low-density amorphous structure of InGaZnO₄ at 4.75 grams per cubic centimetre, In atom (bonded to 5 O; to 6 O without the defect; 2.41 Å from the defect) at an O vacancy holding one H (charge +1; as H on metal; the missing O was bonded to 2 In and 1 Ga; nearest metals Ga at 1.9 Å, In at 2.4 Å, In at 2.9 Å, Zn at 3.3 Å and Zn at 4.0 Å); LAK on r2SCAN geometries (remark: such values missed their lab check, which had only other elements; a learned potential made the glass); nuclear quadrupole interaction constant C_Q(¹¹⁵In) 207 MHz